Computed values

1. SiP in #194: r2SCAN+rVV10 bulk elastic modulus 42 GPa
2. NbTiCa2O6 in #14: r2SCAN+rVV10 bulk elastic modulus 187 GPa
3. V5Nb3O20 in #1: r2SCAN+U bulk elastic modulus 41 GPa
4. AlIn2Cu3O6 in #12: DFT (r2SCAN) bulk elastic modulus 155 GPa